First-principles data

formula	symmetry	system	functional	remark	result
ordered SrMgSi0.5Ge0.5	P4mm	-	r2SCAN+SOC	-	calculated band gap 0.00 eV
CdPbS3Sn	P3m1	-	PET-OMAD-S (machine-learned potential)	-	compression modulus 63 GPa
Ba3O6Tl2	I4/mmm	at the lattice parameters of Ba3In2O6	GGA-PBEsol	-	near-Fermi-level density of states (DOS, window half-width ≈ 0.4 eV) 0.070 states/eV per atom
CrF5	C2/m	-	HSE06+D3(BJ)	-	maximum spin magnetic moment on a single atom 1.049 Bohr magnetons
LaLi5	F-43m	-	HSE	-	calculated band gap 0.00 eV
YCoFeGe2	I-4m2	-	MACE-MPA-0 (machine-learned potential)	-	Hill-averaged shear modulus GH 62.44 GPa; modulus of elasticity (Hill average) 160.7 GPa; elastic modulus C11 193.6 GPa; elastic modulus C12 60.71 GPa; elastic modulus C13 104.8 GPa; elastic modulus C33 223.4 GPa
In2O12W3	Pbcn	+3% biaxial strain parallel to (001), zero out-of-plane strain	PET-OMAD-S (machine-learned potential)	-	strain energy Es 10.60 meV per atom; average in-plane stress (tensile positive) 3.187 GPa
ordered LaTa0.5Nb0.5O4	C2	(100) biaxial strain, ε = +0.8%	HSE	-	V/N 13.9 Å3/atom
Co2CuPd2	I4mm	-	EAM (force field)	without LO-TO splitting	top zone-centre optical mode 275 cm-1
Ba2CuSi2O7	P-421m	at 2 GPa	HSE	-	relative volume variation -2.096 %
Bi4S7Sn	Cm	[100] axis strained uniaxially by -1.5%	HSE	-	lattice parameter a 13.62 angstrom; cell parameter along the b axis 4.018 angstrom; lattice parameter c 11.87 angstrom; density 6.191 g/cm³; average distance from each atom to its closest neighbor 2.713 angstrom; shortest S–neighbor distance in the first coordination shell 2.607 angstrom
CoSiV	R-3m	-	SevenNet-l3i5 (machine-learned potential)	-	E_form -0.16 eV/atom